Calculated properties

With PBEsol, we obtain for Cd_Sc in zinc-blende ScN (1 of 16 replaced) a substitutional energy of 5.64 eV.
With PBEsol, we obtain for Ni_Ti (site 1 of 2) in barium strontium titanium oxide BaSrTi2O6 (P4mm) (1 of 8 replaced) a substitutional energy of 8.34 eV.
Calculations on Si_Ge in a sheet of Al2PbGeI2 (1 of 4 replaced) with LDA (remark: doubtful: it includes the strain energy of another functional's geometry) yield a substitutional energy of 0.26 eV.
With PBE, we obtain for S_As in Al3N2As (Cm) (1 of 5 replaced) a substitutional energy of -1.18 eV.
With PBEsol, we obtain for P_As in ZnSiAsBi (R3m) (1 of 7 replaced) a substitutional energy of -0.19 eV.
With r2SCAN, we obtain for Si_Sb (site 3 of 3) in Al6PAs2Sb3 (P3m1) (1 of 12 replaced) a substitutional energy of 0.93 eV.
With PET-MAD-S 1.6 (machine-learned potential), we obtain for Al_Sn (site 1 of 2) in Sn2GeSiO8 (Imm2) (1 of 8 replaced) a substitutional energy of -2.43 eV.
With PBEsol, we obtain for Bi_Ge (site 2 of 2) in HfZrGe2O8 (I-4) (1 of 4 replaced) (remark: doubtful: it includes the strain energy of another functional's geometry) a substitutional energy of 3.45 eV.